Relaxed structures from a DFT study of interstitial F at the Ga core of the 90° Shockley partial in GaAs (F-43m)

They can include metastable forms and reference structures, such as a clean host or a free molecule. Learned potentials proposed many of the starting structures, and made any amorphous part.

The defect in the dipole's cell (As288FGa288, charge +1), relaxed in r2SCAN:
577
Lattice="19.6274 -19.6999 0.0151 21.968 19.6999 -0.0305 0 0 16.0337" pbc="T T T"
Ga 22.707 -15.989 0.011
As 22.615 -13.535 0.006
Ga 17.996 -12.706 0.009
Ga 24.895 -12.672 0.006
As 10.979 -10.248 0.018
As 17.967 -10.247 0.007
As 24.875 -10.232 0.001
Ga 20.287 -9.432 0.006
As 20.325 -6.974 0.007
As 27.201 -6.997 0
Ga 22.642 -6.152 0.004
Ga 29.504 -6.206 0.02
Ga 8.594 -6.12 0.011
Ga 15.707 -6.141 0.003
As 8.503 -3.658 0.007
As 15.841 -3.685 0.001
As 22.768 -3.693 0.003
As 29.56 -3.749 0.013
Ga 3.8 -2.869 0.009
Ga 18.202 -2.868 0.005
Ga 25.088 -2.865 -0.005
As 18.559 -0.426 0.014
Ga 1.076 0.42 0.016
Ga 20.875 0.424 -0.009
Ga 7.913 0.457 0.024
As 35.439 2.829 0.001
As 21.154 2.873 0.001
As 14.377 3.005 0.007
Ga 23.483 3.71 -0.004
Ga 37.749 3.714 -0.016
Ga 16.661 3.754 0.009
As 30.602 6.107 0.029
As 16.718 6.188 0.011
As 23.588 6.164 -0.001
Ga 19.012 6.993 0.001
Ga 25.916 6.978 0.002
Ga 32.937 6.962 -0.003
As 12.135 9.412 -0.009
As 19.025 9.438 0.004
As 25.948 9.439 -0.003
Ga 14.432 10.205 0.029
Ga 21.322 10.265 -0.007
Ga 28.273 10.262 0.008
As 21.277 12.719 -0.012
As 28.244 12.728 -0.01
Ga 16.685 13.463 -0.009
Ga 23.579 13.542 -0.016
As 23.465 15.997 -0.028
Ga 18.841 16.799 -0.023
As 3.415 -0.419 0.081
Ga 30.587 3.621 0.084
As 14.402 12.642 0.07
Ga 31.868 -3.02 0.215
Ga 13.906 0.625 0.292
As 32.424 -0.629 0.722
Ga 11.671 0.607 1.37
As 34.715 -0.618 1.738
Ga 12.181 -6.059 1.949
As 12.253 -3.577 1.868
As 28.793 -0.478 1.949
Ga 24.339 0.426 1.935
As 10.982 2.929 1.922
As 16.973 -16.813 2.008
Ga 19.276 -15.98 2.012
As 19.164 -13.529 2.009
As 26.044 -13.5 1.988
Ga 14.468 -12.741 2.014
Ga 21.468 -12.71 2.009
As 14.465 -10.259 2.009
As 21.437 -10.257 2.007
As 28.306 -10.257 1.992
Ga 30.616 -9.51 2.005
Ga 9.816 -9.387 2.026
Ga 16.8 -9.431 2.014
Ga 23.738 -9.43 2.008
As 30.604 -7.084 2.01
As 16.842 -6.963 2.021
As 23.769 -6.98 2.007
As 9.828 -6.894 2.013
Ga 19.18 -6.152 2.014
Ga 26.075 -6.179 2.002
As 5.022 -3.665 2.02
As 19.313 -3.692 2.021
As 26.169 -3.722 1.999
Ga 35.1 -3.037 2.006
Ga 21.65 -2.857 2.005
Ga 28.471 -2.935 2.014
Ga 14.698 -2.809 1.984
As 21.987 -0.411 1.99
Ga 4.644 0.431 2.048
Ga 17.52 0.414 2.038
Ga 39.256 0.434 1.966
As 4.234 2.877 1.992
As 17.731 2.87 2.013
As 24.645 2.873 1.989
Ga 34.15 3.578 2.005
Ga 20.033 3.701 2.008
Ga 27.015 3.671 1.998
Ga 6.484 3.763 1.969
Ga 13.225 3.827 1.983
As 27.091 6.141 2
As 34.098 6.078 1.992
As 13.277 6.242 2.01
As 20.135 6.156 2.006
Ga 29.437 6.946 2.039
Ga 8.702 7.016 1.955
Ga 15.583 6.986 2.015
Ga 22.442 6.989 2.003
As 15.583 9.42 2.028
As 22.474 9.447 2
As 29.463 9.434 2.012
Ga 17.873 10.24 2.009
Ga 24.788 10.273 1.999
As 17.829 12.687 2.006
As 24.759 12.735 1.992
Ga 20.113 13.523 1.994
Ga 27.077 13.572 1.997
As 19.997 15.976 1.98
Ga 22.275 16.816 1.975
As 21.94 19.273 1.979
Ga 32.888 -6.305 2.116
Ga 7.343 -2.787 2.051
As 15.229 -0.4 2.072
As 31.707 2.773 2.136
As 32.85 -3.874 2.239
As 7.04 -0.327 2.162
Ga 31.035 0.397 2.454
As 11.78 -0.369 3.673
Ga 11.192 -2.756 3.921
As 38.055 -0.432 3.903
Ga 27.652 0.405 3.903
Ga 35.676 0.417 3.873
Ga 9.859 3.81 3.94
As 9.849 6.237 3.949
As 20.433 -16.82 4.011
Ga 22.723 -15.99 4.015
As 15.671 -13.539 4.012
As 22.614 -13.541 4.011
Ga 17.993 -12.714 4.011
Ga 24.904 -12.717 4.007
As 10.981 -10.258 4.023
As 17.969 -10.257 4.012
As 24.863 -10.273 4.008
Ga 27.159 -9.479 4.002
Ga 13.304 -9.387 4.006
Ga 20.288 -9.438 4.01
As 20.329 -6.982 4.011
As 27.158 -7.047 4.008
As 13.325 -6.898 3.988
Ga 29.467 -6.337 4.014
Ga 22.642 -6.153 4.009
Ga 15.683 -6.109 4.022
Ga 8.67 -6 4.022
As 29.459 -3.922 4.002
As 36.229 -3.771 4.029
As 22.765 -3.699 4.005
As 15.785 -3.643 4.036
As 8.696 -3.489 4.021
Ga 3.776 -2.874 4.01
Ga 25.08 -2.879 4
Ga 18.169 -2.848 4.022
As 3.436 -0.419 3.996
As 25.357 -0.426 3.974
Ga 1.115 0.425 3.981
Ga 20.887 0.422 4.025
As 28.153 2.829 4.024
As 14.297 2.87 3.966
As 21.165 2.873 4.007
As 35.408 2.86 3.993
As 7.578 3 3.987
Ga 16.593 3.686 4.008
Ga 23.496 3.704 3.997
Ga 37.744 3.703 3.973
As 16.687 6.139 4.016
As 23.601 6.166 4.001
Ga 32.939 6.948 4.006
Ga 12.14 7.019 4.01
Ga 18.987 6.962 4.008
Ga 25.93 6.989 4.001
As 12.129 9.444 4.013
As 19.012 9.413 4.008
As 25.97 9.459 3.999
Ga 14.439 10.193 4.04
Ga 21.309 10.251 4.004
Ga 28.3 10.302 4.007
As 21.269 12.706 3.998
As 28.304 12.788 3.995
Ga 16.684 13.479 4.018
Ga 23.569 13.532 3.992
As 23.449 15.988 3.98
Ga 18.841 16.817 3.975
As 18.538 -0.406 4.08
Ga 14.08 0.397 4.064
Ga 30.571 3.613 4.131
As 30.597 6.1 4.071
As 14.419 12.621 4.08
Ga 31.667 -3.046 4.244
Ga 8.078 0.61 4.263
As 31.154 -0.642 4.771
Ga 10.309 0.599 5.342
As 28.853 -0.625 5.763
As 34.77 -0.481 5.924
Ga 39.225 0.421 5.912
As 10.946 2.921 5.914
As 21.943 19.282 5.937
As 16.948 -16.823 6.009
Ga 19.259 -15.992 6.011
As 19.153 -13.538 6.017
As 26.041 -13.5 6.022
Ga 14.505 -12.699 6.017
Ga 21.46 -12.718 6.014
As 21.428 -10.265 6.017
As 28.308 -10.262 6.006
As 14.483 -10.231 6.006
Ga 30.61 -9.486 6.034
Ga 9.816 -9.392 6.026
Ga 16.815 -9.422 6.014
Ga 23.729 -9.441 6.01
As 30.602 -7.057 6.041
As 16.856 -6.963 6.011
As 23.755 -6.994 6.015
As 9.826 -6.899 6.023
Ga 19.19 -6.152 6.014
Ga 26.06 -6.208 6.015
Ga 12.174 -6.052 6.011
As 26.129 -3.762 6.014
As 4.991 -3.7 6.005
As 19.324 -3.697 6.011
As 12.229 -3.563 6.014
Ga 28.426 -3.03 5.987
Ga 21.66 -2.864 6.011
Ga 35.073 -2.945 6.016
Ga 7.295 -2.81 6
As 22.004 -0.418 6.017
Ga 4.457 0.421 6.033
Ga 24.319 0.438 5.998
As 4.227 2.882 6.006
As 17.708 2.865 6.016
As 24.629 2.883 6.009
Ga 13.239 3.713 5.977
Ga 20.025 3.689 6.007
Ga 26.982 3.7 6.002
Ga 34.23 3.693 6.035
Ga 6.49 3.762 6.009
As 20.128 6.147 6.011
As 13.26 6.161 5.996
As 27.08 6.161 6.012
As 34.152 6.156 6.009
Ga 8.707 7.002 5.968
Ga 15.559 6.958 6.021
Ga 22.439 6.976 6.005
Ga 29.422 6.974 6.047
As 15.574 9.398 6.041
As 22.469 9.434 6.006
As 29.457 9.452 6.019
Ga 17.868 10.218 6.012
Ga 24.783 10.256 6.002
As 17.834 12.664 6.009
As 24.747 12.715 5.995
Ga 20.11 13.526 5.999
Ga 27.061 13.545 5.991
As 19.995 15.984 5.984
Ga 22.274 16.823 5.98
Ga 32.896 -6.294 6.094
Ga 14.647 -2.782 6.061
As 6.739 -0.398 6.051
Ga 17.347 0.421 6.078
As 32.863 -3.86 6.173
As 14.954 -0.335 6.208
As 31.906 2.825 6.151
Ga 32.546 0.442 6.461
As 10.197 -0.38 7.669
Ga 10.809 -2.774 7.917
As 25.514 -0.423 7.94
Ga 27.905 0.417 7.898
Ga 35.922 0.391 7.879
Ga 9.875 3.775 7.926
As 20.414 -16.823 8.016
Ga 22.701 -15.988 8.011
As 15.675 -13.529 8.024
As 22.613 -13.534 8.018
Ga 17.996 -12.707 8.024
Ga 24.894 -12.673 8.008
As 10.979 -10.248 8.035
As 17.967 -10.247 8.024
As 24.874 -10.234 8.016
Ga 13.313 -9.413 8.014
Ga 20.286 -9.432 8.022
Ga 27.182 -9.447 8.012
As 20.325 -6.974 8.024
As 27.201 -6.998 8.021
As 13.355 -6.939 7.992
Ga 22.642 -6.152 8.021
Ga 29.503 -6.206 8.038
Ga 8.591 -6.12 8.026
Ga 15.706 -6.141 8.018
As 36.221 -3.797 8.003
As 8.496 -3.661 8.018
As 15.84 -3.685 8.013
As 22.768 -3.692 8.02
As 29.56 -3.748 8.031
Ga 3.789 -2.88 8.017
Ga 18.202 -2.868 8.02
Ga 25.088 -2.865 8.012
As 3.372 -0.433 8.03
As 18.565 -0.426 8.013
As 38.217 -0.437 7.958
Ga 1.049 0.416 8.007
Ga 7.898 0.424 8.015
Ga 20.88 0.424 7.999
As 35.439 2.828 8.017
As 7.627 2.894 7.993
As 21.154 2.872 8.015
As 28.189 2.857 7.983
As 14.371 2.997 8.011
Ga 23.483 3.709 8.011
Ga 37.749 3.714 8
Ga 16.655 3.751 8.02
As 30.602 6.108 8.046
As 9.843 6.204 7.967
As 16.714 6.184 8.026
As 23.587 6.163 8.014
Ga 12.143 6.977 7.996
Ga 19.008 6.99 8.017
Ga 25.915 6.976 8.017
Ga 32.937 6.962 8.014
As 12.133 9.406 8.007
As 19.022 9.435 8.02
As 25.947 9.437 8.013
Ga 14.429 10.202 8.044
Ga 21.318 10.261 8.01
Ga 28.271 10.26 8.023
As 21.272 12.715 8.005
As 28.241 12.724 8.005
Ga 16.684 13.461 8.007
Ga 23.573 13.536 7.999
As 23.455 15.99 7.988
Ga 18.841 16.798 7.992
Ga 30.587 3.622 8.101
As 14.401 12.64 8.086
Ga 31.869 -3.02 8.233
Ga 13.914 0.614 8.293
As 32.425 -0.629 8.741
Ga 11.672 0.61 9.34
As 34.718 -0.619 9.755
As 12.245 -3.563 9.867
As 10.995 2.922 9.9
Ga 6.459 3.772 9.949
As 16.971 -16.816 10.024
Ga 19.273 -15.982 10.025
As 19.163 -13.531 10.025
As 26.033 -13.496 9.999
Ga 14.468 -12.741 10.03
Ga 21.467 -12.711 10.022
As 14.465 -10.259 10.025
As 21.436 -10.258 10.023
As 28.306 -10.274 10.013
Ga 30.613 -9.516 10.021
Ga 9.816 -9.387 10.043
Ga 16.8 -9.431 10.031
Ga 23.737 -9.431 10.023
As 30.603 -7.089 10.027
As 16.842 -6.963 10.037
As 23.768 -6.981 10.023
As 9.827 -6.892 10.027
Ga 19.179 -6.151 10.03
Ga 26.074 -6.178 10.02
Ga 12.179 -6.049 9.96
As 4.996 -3.69 10.036
As 19.312 -3.691 10.036
As 26.168 -3.721 10.017
Ga 35.1 -3.039 10.023
Ga 21.65 -2.856 10.021
Ga 28.47 -2.935 10.031
Ga 14.7 -2.81 9.998
As 28.793 -0.477 9.966
As 6.854 -0.397 10.049
As 21.985 -0.409 10.004
Ga 4.509 0.418 10.007
Ga 17.549 0.418 10.042
Ga 24.338 0.427 9.951
Ga 39.255 0.431 9.983
As 4.211 2.876 10.001
As 17.734 2.874 10.024
As 24.644 2.874 10.005
Ga 34.151 3.577 10.023
Ga 20.035 3.702 10.022
Ga 27.014 3.671 10.014
Ga 13.238 3.821 9.992
As 27.091 6.141 10.016
As 34.099 6.078 10.009
As 13.275 6.236 10.023
As 20.135 6.155 10.021
Ga 8.703 6.993 9.971
Ga 15.581 6.984 10.031
Ga 22.441 6.986 10.019
As 15.581 9.418 10.044
As 22.47 9.442 10.017
As 29.463 9.434 10.028
Ga 17.871 10.239 10.026
Ga 24.783 10.265 10.016
As 17.827 12.685 10.023
As 24.748 12.723 10.008
Ga 20.11 13.521 10.011
Ga 27.064 13.551 10.012
As 19.994 15.975 9.997
Ga 22.272 16.815 9.991
As 21.94 19.272 9.991
Ga 32.887 -6.308 10.133
Ga 7.317 -2.841 10.061
As 15.27 -0.406 10.055
Ga 29.437 6.946 10.056
As 31.708 2.773 10.153
As 32.85 -3.877 10.256
Ga 31.035 0.397 10.472
As 11.907 -0.396 11.679
Ga 11.214 -2.762 11.942
As 38.062 -0.432 11.925
Ga 27.65 0.405 11.921
Ga 35.681 0.416 11.893
Ga 9.886 3.733 11.921
As 20.424 -16.823 12.029
Ga 22.711 -15.989 12.029
As 15.672 -13.54 12.029
As 22.608 -13.542 12.027
Ga 17.994 -12.715 12.028
Ga 24.896 -12.715 12.02
As 10.981 -10.258 12.04
As 17.969 -10.257 12.029
As 24.861 -10.273 12.024
Ga 27.159 -9.484 12.017
Ga 13.304 -9.386 12.02
Ga 20.287 -9.439 12.027
As 27.158 -7.051 12.024
As 20.328 -6.982 12.028
As 13.325 -6.896 12
Ga 29.466 -6.339 12.03
Ga 22.641 -6.153 12.025
Ga 15.683 -6.108 12.039
Ga 8.669 -6.001 12.035
As 29.459 -3.924 12.019
As 36.229 -3.773 12.047
As 22.764 -3.699 12.022
As 8.701 -3.482 12.03
Ga 3.768 -2.883 12.03
Ga 25.078 -2.877 12.017
Ga 18.172 -2.845 12.037
As 3.414 -0.425 12.024
As 25.354 -0.424 11.992
Ga 1.098 0.421 12.007
Ga 20.89 0.423 12.043
As 28.152 2.829 12.042
As 14.313 2.874 11.982
As 21.166 2.873 12.023
As 35.41 2.859 12.01
As 7.547 3.057 12.001
Ga 16.606 3.692 12.024
Ga 23.496 3.704 12.014
Ga 37.746 3.702 11.991
As 16.693 6.144 12.032
As 9.839 6.18 11.968
As 23.601 6.165 12.018
Ga 32.939 6.948 12.022
Ga 12.129 7 12.021
Ga 18.992 6.964 12.024
Ga 25.93 6.988 12.018
As 12.122 9.428 12.029
As 19.013 9.415 12.025
As 25.97 9.458 12.015
Ga 21.309 10.25 12.021
Ga 28.301 10.3 12.024
As 21.266 12.705 12.015
As 28.302 12.786 12.01
Ga 16.682 13.476 12.035
Ga 23.566 13.528 12.01
As 23.442 15.983 11.998
Ga 18.841 16.816 11.994
As 15.787 -3.641 12.05
As 18.541 -0.404 12.098
Ga 14.186 0.396 12.059
Ga 7.468 0.66 12.128
Ga 30.57 3.613 12.148
As 30.597 6.1 12.088
Ga 14.434 10.184 12.056
As 14.416 12.614 12.096
Ga 31.667 -3.048 12.26
F 9.27 0.296 12.503
As 31.154 -0.643 12.787
Ga 10.856 0.588 13.616
As 28.853 -0.626 13.779
As 34.77 -0.482 13.941
Ga 39.232 0.421 13.94
As 16.95 -16.823 14.029
Ga 19.26 -15.993 14.033
As 19.154 -13.538 14.036
As 26.033 -13.486 14.043
Ga 14.505 -12.699 14.033
Ga 21.46 -12.72 14.035
As 21.427 -10.266 14.034
As 28.309 -10.272 14.019
As 14.483 -10.231 14.021
Ga 30.609 -9.49 14.049
Ga 9.816 -9.392 14.042
Ga 16.815 -9.422 14.031
Ga 23.728 -9.443 14.028
As 16.856 -6.962 14.028
As 23.754 -6.994 14.031
As 9.826 -6.897 14.039
Ga 19.19 -6.151 14.031
Ga 26.06 -6.207 14.029
Ga 12.178 -6.063 14.028
As 26.128 -3.761 14.029
As 4.992 -3.702 14.024
As 19.323 -3.696 14.028
As 12.243 -3.573 14.032
Ga 28.426 -3.03 14.003
Ga 21.659 -2.863 14.029
Ga 35.073 -2.946 14.033
Ga 7.306 -2.837 14.008
As 22 -0.417 14.039
Ga 24.316 0.438 14.017
As 4.213 2.881 14.026
As 17.712 2.869 14.036
As 24.628 2.883 14.027
As 10.977 2.984 13.956
Ga 13.286 3.744 13.999
Ga 20.029 3.691 14.026
Ga 26.981 3.7 14.019
As 20.131 6.149 14.029
As 13.271 6.18 14.013
As 27.08 6.161 14.03
As 34.152 6.156 14.025
Ga 8.709 6.989 13.983
Ga 15.572 6.968 14.038
Ga 22.441 6.977 14.022
As 22.47 9.435 14.023
As 29.457 9.452 14.037
Ga 17.872 10.222 14.029
Ga 24.784 10.256 14.019
As 17.836 12.667 14.027
As 24.747 12.716 14.012
Ga 20.112 13.528 14.017
Ga 27.062 13.542 14.009
As 19.996 15.986 14.003
Ga 22.276 16.825 14.002
As 21.955 19.284 13.976
As 30.601 -7.06 14.057
Ga 32.896 -6.296 14.11
Ga 14.66 -2.779 14.079
As 6.7 -0.418 14.135
Ga 4.411 0.417 14.08
Ga 17.363 0.424 14.105
Ga 34.231 3.693 14.052
Ga 6.465 3.784 14.051
Ga 29.422 6.974 14.064
As 15.578 9.405 14.058
As 32.863 -3.862 14.19
As 14.972 -0.33 14.238
As 31.906 2.825 14.167
Ga 32.546 0.442 14.476
As 10.211 -0.418 15.752
Ga 10.834 -2.822 15.948
Ga 27.905 0.417 15.915
Ga 35.921 0.392 15.896
As 20.419 -16.822 16.039
As 15.675 -13.528 16.041
Ga 13.314 -9.417 16.031
Ga 27.182 -9.444 16.023
As 13.357 -6.944 16.011
As 36.222 -3.796 16.02
As 25.514 -0.423 15.957
As 38.214 -0.437 15.978
As 7.633 2.915 16.011
As 28.189 2.857 16
Ga 9.883 3.79 15.989
As 9.848 6.216 15.988
Ga 12.149 6.984 16.018
